Simulation summary

clean Ru(0001), reaction Ru(acac)3 → C15H20O6Ru* + H* (by C-H scission; Ru(acac)3 = tris(acetylacetonato)ruthenium) at a full inhibitor layer of acetic acid (bound by AcOH → C2H3O2* + ½ H2; 7.6 per nm²), less one molecule per cell,, 1.57 nm² cell | optB88-vdW//r2SCAN+rVV10 (remark: not checked against measurements) | TS energy relative to separated reactants: 0.22 eV | transition-state energy relative to the adsorbed state: 1.60 eV | transition-state energy difference between the inhibited and uninhibited surfaces (inhibited − uninhibited, each at its best site): 2.94 eV | reaction energy to the adsorbed products, relative to the separated reactants: -0.14 eV